DFT results

Within r2SCAN, tetragonal KCuFeSe2 (potassium copper iron selenide) (space group No. 119) is found to have a magnetic moment per atom of 0.00 μ_B/atom.

MnSnSb (space group Fmmm) was studied in r2SCAN, where its magnetic moment per atom equals 0.00 μ_B/atom.

rhombohedral Li6OsO6 (lithium osmium oxide) (space group No. 148) was studied in r2SCAN, where its magnetic moment per atom equals 0.00 μ_B/atom.

Within r²SCAN+rVV10, Rb2BiPuSe4 (space group P2/m) is found to have a magnetic moment per atom of 0.00 μ_B/atom.

Within r2SCAN, MoCrPt14 (space group P4/mmm) is found to have a magnetic moment per atom of 0.00 μ_B/atom.

Within r2SCAN, monoclinic Sr2MnPaS6 (strontium manganese protactinium sulfide) (space group No. 14) is found to have a magnetic moment per atom of 0.40 μ_B/atom.

Within r2SCAN, HfCo4Ga3 (space group P4/mmm) is found to have a magnetic moment per atom of 0.00 μ_B/atom.

Within r²SCAN+U, rhombohedral ordered Na0.5Li1.5FeTiP3O12 (space group No. 146) is found to have a magnetic moment per atom of 0.00 μ_B/atom.

Within r²SCAN+U, tetragonal Cs4NpO5 (cesium neptunium oxide) (space group No. 79) is found to have a magnetic moment per atom of 0.00 μ_B/atom.

tetragonal Gd2Pt4ZnSi3 (gadolinium platinum zinc silicide) (space group No. 115) was studied in r2SCAN, where its magnetic moment per atom equals 0.00 μ_B/atom.

Within r²SCAN+U, rhombohedral Ce2TeF4 (space group No. 166) is found to have a magnetic moment per atom of 0.00 μ_B/atom.

orthorhombic TlNiPdF5 (thallium nickel palladium fluoride) (space group No. 74) was studied in r²SCAN+U, where its magnetic moment per atom equals 0.00 μ_B/atom.

Within r2SCAN, orthorhombic K2NaThF8 (potassium sodium thorium fluoride) (space group No. 47) is found to have a magnetic moment per atom of 0.08 μ_B/atom.

orthorhombic Sc6SnSe4 (scandium tin selenide) (space group No. 63) was studied in r2SCAN, where its magnetic moment per atom equals 0.00 μ_B/atom.

Within r2SCAN, tetragonal W-Fe-Ni compound WFeNi14 (space group No. 123) is found to have a magnetic moment per atom of 0.67 μ_B/atom.

trigonal KCdPuBr6 (potassium cadmium plutonium bromide) (space group No. 163) was studied in r²SCAN+U, where its magnetic moment per atom equals 0.56 μ_B/atom.

Within r2SCAN, tetragonal Mn-Rh-Au compound MnRhAu2 (space group No. 123) is found to have a magnetic moment per atom of 0.00 μ_B/atom.

orthorhombic Ca-Ni-Ga compound Ca2Ni3Ga5 (space group No. 72) was studied in r2SCAN, where its magnetic moment per atom equals 0.01 μ_B/atom.

Ba11Sr3 (space group Immm) was studied in r2SCAN, where its magnetic moment per atom equals 0.18 μ_B/atom.

V6Mn5Ga (space group Immm) was studied in r2SCAN, where its magnetic moment per atom equals 0.04 μ_B/atom.

Within r2SCAN, orthorhombic Ti3Ge (titanium germanide) (space group No. 59) is found to have a magnetic moment per atom of 0.00 μ_B/atom.

tetragonal GdFeO4 (gadolinium iron oxide) (space group No. 141) was studied in r²SCAN+U, where its magnetic moment per atom equals 1.67 μ_B/atom.

Within r2SCAN, rhombohedral Rb3EuF6 (rubidium europium fluoride) (space group No. 166) is found to have a magnetic moment per atom of 0.60 μ_B/atom.

orthorhombic Mn-Pd-Ag compound Mn5Pd6Ag (space group No. 71) was studied in r2SCAN, where its magnetic moment per atom equals 0.00 μ_B/atom.

Within r²SCAN+U, K2NiF4-type CoLaSrO4 (space group No. 107) is found to have a magnetic moment per atom of 0.00 μ_B/atom.

Within r²SCAN+rVV10, monoclinic Eu11Cd6Sb12 (europium cadmium antimonide) (space group No. 12) is found to have a magnetic moment per atom of 2.65 μ_B/atom.

CsCd2F6 (space group P-31m) was studied in r2SCAN, where its magnetic moment per atom equals 0.11 μ_B/atom.

Within r2SCAN, monoclinic Eu(CH3ON)2(HCO2)3 (space group No. 5) is found to have a magnetic moment per atom of 0.24 μ_B/atom.

Within r2SCAN, K4TcO4 (space group C2/m) is found to have a magnetic moment per atom of 0.00 μ_B/atom.

spiroffite-type Co2Te3O8 was studied in r²SCAN+U, where its magnetic moment per atom equals 0.00 μ_B/atom.

Within r2SCAN, cubic Ta-Mn-Ir-Al compound TaMnIrAl (space group No. 216) is found to have a magnetic moment per atom of 0.00 μ_B/atom.

Within r2SCAN, CrMoN2 (space group P63/mmc) is found to have a magnetic moment per atom of 0.00 μ_B/atom.